Calculated properties

| Compound | Space group | Case | Functional | Remark | Result |
|---|---|---|---|---|---|
| hexagonal 4H polymorph of LaYbO$_3$ | - | stress-free, space group P31c | r2SCAN+rVV10 | not checked against measurements; the 4H hexagonal cell is probably only metastable; the 4H hexagonal cell's phonons weren't tested | shortest lattice constant 5.890 Å; middle lattice constant 5.890 Å; longest lattice constant 10.421 Å; volume per formula unit 78.26 Å³; largest displacement from an ideal site 1.10 Å |
| cubic iridium | Fm$\bar{3}$m | substrate-free layer, 1.09 nm thick, parallel to the (110) plane, 8 atomic layers, with 9.5 Cl atoms/nm² adsorbed in an ordered layer on the top face | r²SCAN | magnetic here, unlike the bulk, perhaps spuriously | relaxed interlayer spacing (layers 1 and 2 from the top) 1.255 Å; relaxed interlayer spacing (layers 2 and 3 from the top) 1.379 Å; relaxed interlayer spacing (layers 3 and 4 from the top) 1.416 Å |
| gaseous BN⁻ | - | doublet, anion of: boron mononitride | ωB97X-D3(BJ) | - | B-N distance 1.272 Å |
| P42/mnm SnO$_2$ with [Cl_O] = 1.1×10²¹ cm⁻³ (2.08% of O sites) | - | periodic array of neutral dopants, at the undoped r2SCAN lattice, site symmetry mm2, no spin-orbit coupling | r²SCAN | not checked against measurements; another form is close in energy, and other methods may prefer it | band velocity relative to the undoped band's (corrected for the array's band folding, at the Fermi surface) 1; spectral weight kept by the unfolded band (at the Fermi surface) 97 %; share of the band on Cl (at the Fermi surface) 1.4 %; share of the band on the replaced atom before doping (at the Fermi surface) 1.0 % |
| Mo(CO)₆ on Si(100)-(2×1) bearing an OH–H pair on every dimer in the same-side (non-alternating) arrangement along the row | - | associative (non-dissociative) adsorption at 0.85 nm⁻² | r2SCAN+rVV10 | - | net Bader charge on the adsorbate -0.04 e; vacuum level shift on adsorption 0.03 eV |
| amorphous InGaZnO4 (cooled at 270 K/ps) | - | Zn atom (with a share of the trapped electrons; neighbours O at 1.85, 2.08 and 2.13 Å; nearest metal In at 2.53 Å; 4.87 Å from the defect) at interstitial H (charge -1; as a hydroxyl; nearest metals Zn at 2.1 Å, Ga at 2.3 Å, Ga at 2.5 Å, In at 2.9 Å and In at 3.2 Å) | r²SCAN | a learned potential made the glass; metals trap two of the electrons, and in HSE06 such forms are almost never as stable as charge +1; includes a lasting rearrangement of the glass | gain of s electrons in the atom's sphere (relative to the same atom without the defect) 0.06 |
| SiCl4 adsorbed on fluorinated MgO(111), with 13.1 bridging F per nm² | - | coverage 1.09 per nm², intact | ωB97M-V//r2SCAN+rVV10 | not checked against measurements | adsorption energy (negative if bound) -0.36 eV |
| fragmentation of surface-bound CCCCC into surface-bound CCCC and a carbon adatom on the silicon-terminated (011) face of MnP-type RhSi (axes chosen so that b < a < c) | - | - | r2SCAN+rVV10//rev-vdW-DF2 | the same calculation in rev-vdW-DF2 missed its lab check | activation barrier from the adsorbed reactant 2.12 eV |
| gaseous Ni(C2Me2)(CO)2 | - | name: (2-butyne)dicarbonylnickel | PBE0-D3(BJ)//ωB97X-D3(BJ) | not checked against measurements; more diffuse functions might bind the anion more; the ion is at best metastable | adiabatic electron affinity 0.15 eV; anion vertical detachment energy 0.27 eV |
| low quartz (silica) | - | H in an interstitial position paired with Si-site Zr, charge 0, spin 1/2, about C1 symmetry | r2SCAN on HSE06 geometries | this charge is never the stable one | net spin on all the H atoms 0.03 electrons; net spin on all the O atoms 0.31 electrons; net spin on all the Si atoms 0.09 electrons; net spin on all the Zr atoms 0.57 electrons |
| NH$_2$/NH-terminated a-Si$_3$N$_4$ (4.3 NH$_2$ nm⁻², 4.3 NH nm⁻²) | - | Br atom (bonded to Si of the surface; accepting an H bond from N) of reacted HfBr4 (split into Br3Hf (on N) and Br (on Si)), coverage 0.86 per nm² | r2SCAN ΔSCF on r2SCAN+rVV10 geometries | its lab check passed, but had no case like this; one small patch, and a learned potential made the glass; the surface is metastable, as it has a lower form; other products may be lower | core-level Br 3d5/2 binding energy (from the vacuum level of the adsorbate-free surface, calibrated to one measured line) 73.39 eV |
| the reaction CCO* → C2* + O* on Mo(321) | - | - | harmonic transition-state theory on r2SCAN+rVV10//rev-vdW-DF2 | the same calculation in rev-vdW-DF2 missed its lab check on barriers | log10 of the forward rate constant in s⁻¹ (200 °C) 10.0; log10 of the forward rate constant in s⁻¹ (300 °C) 10.5; log10 of the forward rate constant in s⁻¹ (400 °C) 10.9; log10 of the backward rate constant in s⁻¹ (300 °C, per site at unit coverages) -5.4 |
| solid Sn(C6H11)3Cl (C6H11 has SMILES [CH-]1CCCCC1) | - | molecular crystal, space group P21/c, 4 formula units per primitive cell | PBE0-D4//rev-vdW-DF2 | the same calculation in rev-vdW-DF2 missed its lab check on differences between like compounds; the crystal's structure is less sure, from a coarse mesh | static sublimation energy (no vibrations) 121.3 kJ/mol; sublimation enthalpy at 298 K (estimated as the static energy minus 2RT) 116.4 kJ/mol; D4 dispersion part of the static sublimation energy 132.9 kJ/mol |
| P42/mnm SnO$_2$ with [Sb_Sn] = 1.1×10²¹ cm⁻³ (4.17% of Sn sites) | - | periodic array of neutral dopants, at the undoped r2SCAN lattice, no spin-orbit coupling | r²SCAN | not checked against measurements | band velocity relative to the undoped band's (corrected for the array's band folding, at the Fermi surface) 1.01; spectral weight kept by the unfolded band (at the Fermi surface) 93 %; share of the band on Sb (at the Fermi surface) 7.2 %; share of the band on the replaced atom before doping (at the Fermi surface) 2.2 % |
| the gas-phase dissociative ionization e⁻ + SnH2(OMe) → SnH(OMe)⁺ + H + 2 e⁻ | - | - | r2SCAN-D4//ωB97X-D3(BJ) | not checked against measurements | thermochemical threshold energy at 0 K 9.98 eV |
| O-site N dopant in amorphous InGaZnO (In/Ga/Zn = 4/1/1) | - | at an O site originally bonded to In at 2.12 Å, In at 2.15 Å, In at 2.17 Å, In at 2.20 Å, Fermi level at the conduction band minimum, against ½N2 and ½O2 | DD-PBE0 | a learned potential made the glass; not checked against measurements, and a related check on crystals missed; a single hole may be bound too weakly; one site in one model | formation energy (charge 0) 5.13 eV |